According to harmonic transition-state theory on r2SCAN+rVV10//rev-vdW-DF2, CH$_2$NH* → CH$_2$N* + H* on Mo(111) (remark: the same calculation in rev-vdW-DF2 missed its lab check on barriers) has a lg(k$_{fwd}$/s⁻¹) at 200 °C of 2.5, a lg(k$_{fwd}$/s⁻¹) at 300 °C of 4.4, a lg(k$_{fwd}$/s⁻¹) at 400 °C of 5.7, a base-10 logarithm of the per-site reverse rate constant in s⁻¹ at 300 °C and unit coverages of 0.1 and a reactive sticking coefficient at 300 °C (log10) of 0.0.
According to harmonic transition-state theory on rev-vdW-DF2, CHC(ads) → C2(ads) + H(ads) on Ru(0001) at a CN precoverage of 3.9 nm⁻² (lateral cell area: 1.02 nm²) (remark: this method missed its lab check on clean surfaces' barriers) has a lg(k$_{fwd}$/s⁻¹) at 200 °C of -0.4, a lg(k$_{fwd}$/s⁻¹) at 300 °C of 2.1, a lg(k$_{fwd}$/s⁻¹) at 400 °C of 3.8 and a base-10 logarithm of the per-site reverse rate constant in s⁻¹ at 300 °C and unit coverages of 7.7.
According to harmonic transition-state theory on r2SCAN+rVV10//rev-vdW-DF2, PH$_3$* → PH$_2$* + H* on the Al-terminated θ-CuAl$_2$(001) surface (remark: the same calculation in rev-vdW-DF2 missed its lab check on barriers) has a lg(k$_{fwd}$/s⁻¹) at 200 °C of 6.2, a lg(k$_{fwd}$/s⁻¹) at 300 °C of 7.2, a lg(k$_{fwd}$/s⁻¹) at 400 °C of 8.0, a base-10 logarithm of the per-site reverse rate constant in s⁻¹ at 300 °C and unit coverages of 3.9 and a reactive sticking coefficient at 300 °C (log10) of -3.2.
According to harmonic transition-state theory on RPBE//rev-vdW-DF2, AlHF$_2$* → AlF$_2$* + H* on W(110) has a lg(k$_{fwd}$/s⁻¹) at 200 °C of 13.0, a lg(k$_{fwd}$/s⁻¹) at 300 °C of 13.1, a lg(k$_{fwd}$/s⁻¹) at 400 °C of 13.1, a base-10 logarithm of the per-site reverse rate constant in s⁻¹ at 300 °C and unit coverages of 12.1 and a reactive sticking coefficient at 300 °C (log10) of 0.0.
At the harmonic transition-state theory on r2SCAN+rVV10//rev-vdW-DF2 level, the reaction Rh(CH$_2$CHCH$_2$)$_3$* + H* → Rh(CH$_2$CHCH$_2$)$_2$* + CH$_3$CHCH$_2$* on the Rh(111) surface (remark: the same calculation in rev-vdW-DF2 missed its lab check on barriers; only an estimate, as no saddle converged; the slab's lower magnetic state isn't used) shows a 200 °C forward rate constant per site at unit coverages, log10(k/s⁻¹) of 7.6, a 300 °C forward rate constant per site at unit coverages, log10(k/s⁻¹) of 8.4, a 400 °C forward rate constant per site at unit coverages, log10(k/s⁻¹) of 9.1 and a base-10 logarithm of the per-site reverse rate constant in s⁻¹ at 300 °C and unit coverages of -12.1.
According to harmonic transition-state theory on optB88-vdW//rev-vdW-DF2, NH$_2$NH* → NHNH* + H* on Ir(111) (remark: the same calculation in rev-vdW-DF2 missed its lab check on barriers) has a lg(k$_{fwd}$/s⁻¹) at 200 °C of 3.9, a lg(k$_{fwd}$/s⁻¹) at 300 °C of 5.6, a lg(k$_{fwd}$/s⁻¹) at 400 °C of 6.8 and a base-10 logarithm of the per-site reverse rate constant in s⁻¹ at 300 °C and unit coverages of 5.4.
At the harmonic transition-state theory on optB88-vdW//rev-vdW-DF2 level, Mo(HF)(NH)F$_5$_ads → Mo(NH)F$_5$_ads + HF_ads on Mo$_2$N(001) (β phase, Mo/N surface termination) (remark: the same calculation in rev-vdW-DF2 missed its lab check on barriers; a bond is so stretched that an adsorbate may be little more than its pieces; only an estimate, as no saddle converged) shows a lg(k$_{fwd}$/s⁻¹) at 200 °C of 12.4, a lg(k$_{fwd}$/s⁻¹) at 300 °C of 12.4 and a lg(k$_{fwd}$/s⁻¹) at 400 °C of 12.4.
According to harmonic transition-state theory on rev-vdW-DF2, the decomposition of adsorbed Ta(NH$_3$)I to adsorbed Ta(NH$_2$)I and adsorbed H on the nitrogen-terminated (10-11) face of ε-TaN (remark: this method missed its lab check on barriers; the barrier may be too low, as DFT didn't follow the whole path) has a lg(k$_{fwd}$/s⁻¹) at 200 °C of 7.9, a lg(k$_{fwd}$/s⁻¹) at 300 °C of 8.7, a lg(k$_{fwd}$/s⁻¹) at 400 °C of 9.2 and a base-10 logarithm of the per-site reverse rate constant in s⁻¹ at 300 °C and unit coverages of -3.5.